Calculated properties

gas-phase protolysis Ir(acac)(cod) + H2O2 → Ir(OOH)(cod) + Hacac, Hacac: acetylacetone (enol), acac: acetylacetonate, cod: 1,5-cyclooctadiene
functional: ωB97X-D3(BJ)
length of the reacting Ir–O bond in the first reactant: 2.06 Å
Mayer bond index for the Ir-O bond that reacts in the first reactant: 0.87
Hirshfeld atomic charge on iridium in reactant 1: 0.20 e
length of the reacting H–O bond in the second reactant: 0.97 Å
H–O Mayer bond order in the second reactant (reacting bond): 0.98

the gas-phase protolysis Ir(EtCp)(CO)2 + HCOOH → Ir(HCOO)(CO)2 + EtCpH, EtCpH: 1-ethylcyclopentadiene
functional: ωB97X-D3(BJ)
length of the newly formed Ir–O bond in the first product: 2.12 Å
MBO(Ir–O) for the new bond in the first product: 0.88
Hirshfeld charge of Ir in the first product: 0.12 e
distance between the newly bonded H and C atoms in the second product: 1.11 Å
Mayer bond order of the new H-C bond in the second product: 0.92